DFT results

Task: estimate the HSE06 result for a neutral Pd-on-Ti antisite (site 1 of 2) in Ti2Pt3Pd3 [P63/mmc] (48-atom cell).
Answer: D(E) averaged from about 0.4 eV below to about 0.4 eV above EF 0.304 states/eV per atom